{"formula": "amorphous HfO2 with 6.7 OH per nm²", "case": "reaction O-H* + Hf(OtBu)4 → O-Hf(OtBu)3* + tBuOH (Hf(OtBu)4 = tetrakis(tert-butoxo)hafnium) at a full inhibitor layer of butanethiol (bound by BuSH + OH* → C4H9S* + H2O; 3.3 per nm²), 1.19 nm² cell", "xc": "HSE06-D3(BJ)//r²SCAN+rVV10", "remark": "not checked against measurements; a surface atom is drawn up, over an unknown barrier; an unconfirmed saddle; one patch of a glass that a learned potential made", "transition-state energy (relative to the separated reactants) [eV]": 0.51, "shift of the transition-state energy by the inhibitor (inhibited less uninhibited surface, each at its best site) [eV]": 2.64}
{"formula": "SiF4 on NH2/NH-covered amorphous Si3N4 (4.3 and 4.3 per nm², respectively)", "case": "undissociated, 0.86 molecules/nm²", "xc": "r²SCAN+rVV10", "remark": "one small patch, and a learned potential made the glass; the surface is metastable, as it has a lower form; at best metastable, as a reacted form is lower in r2SCAN+rVV10", "shortest bond from adsorbate Si to surface N [Å]": 2.02, "shortest hydrogen bond (N-H···F, from the surface's H to the acceptor) [Å]": 2.19, "largest change in Si-F bond length on adsorption [Å]": 0.063}
{"formula": "the reaction PH* → H* + P* on Si-terminated Mo3Si(110)", "xc": "harmonic transition-state theory on RPBE//rev-vdW-DF2", "log10 of the forward rate constant in s⁻¹ (200 °C)": 11.5, "log10 of the forward rate constant in s⁻¹ (300 °C)": 11.8, "log10 of the forward rate constant in s⁻¹ (400 °C)": 12.1, "log10 of the backward rate constant in s⁻¹ (300 °C, per site at unit coverages)": 11.4}
{"formula": "gas-phase formation of SiCl3OCH3 and H2 from SiHCl3 and CH3OH by protonolysis", "xc": "ωB97X-D3(BJ)", "Si-H distance (reacting bond in the first reactant) [Å]": 1.47, "Si-H Mayer bond order (reacting bond in the first reactant)": 0.94, "Hirshfeld charge on the Si in the first reactant [e]": 0.35, "H-O distance (reacting bond in the second reactant) [Å]": 0.96, "H-O Mayer bond order (reacting bond in the second reactant)": 0.98}
{"formula": "CH3CH2C(O)CHCCC* + O* → CH3CHC(O)CHCCC* + OH* step on the (211) surface of Ir", "xc": "harmonic transition-state theory on optB88-vdW//rev-vdW-DF2", "remark": "the same calculation in rev-vdW-DF2 missed its lab check on barriers", "log10 of the forward rate constant in s⁻¹ (200 °C, per site at unit coverages)": -3.4, "log10 of the forward rate constant in s⁻¹ (300 °C, per site at unit coverages)": -0.6, "log10 of the forward rate constant in s⁻¹ (400 °C, per site at unit coverages)": 1.3, "log10 of the backward rate constant in s⁻¹ (300 °C, per site at unit coverages)": -0.8}
{"formula": "(132) twin boundary of C54-structured TiSi2", "case": "axes chosen with a < b < c", "xc": "r²SCAN", "shortest Si-Si distance [Å]": 2.44, "shortest Si-Ti distance [Å]": 2.47, "shortest Ti-Ti distance [Å]": 3.09}
{"formula": "reaction [Ce(H2O)8]³⁺ + F⁻ ⇌ [CeF(H2O)7]²⁺ + H2O in aqueous solution", "xc": "PBE0-D3(BJ)/SMD//B3LYP-D4 with 12 explicit outer waters", "remark": "the same calculation in ωB97M-V/SMD missed its lab check; the method's mean absolute error on like measurements is 2.2 log units; a structure keeps a stray imaginary mode", "log10 of the binding constant at 25 °C": 3.0}
{"formula": "the reaction Ti(CH3CH(CH3)O)* → Ti(CH3C(CH3)O)* + H* on Al-terminated γ-TiAl(110)", "xc": "rev-vdW-DF2", "remark": "the barrier may be too low, as DFT didn't follow the whole path", "C-H distance in the transition state (breaking bond) [Å]": 1.60, "magnitude of the transition state's imaginary frequency (rigid slab) [cm-1]": 787, "net Bader charge on the adsorbate in the transition state [e]": -0.39, "zero-point correction to the forward barrier [eV]": -0.18}